{"compound": "silver scandium iridium oxide (Ag2ScIrO4)", "space_group": "P-31m", "method": "HSE06", "theoretical lowest direct bandgap [eV]": 2.06, "theoretical E_g (with SOC) [eV]": 1.77, "crystal density [g/cc]": 8.05, "energy relative to competing phases [meV atom⁻¹]": 78}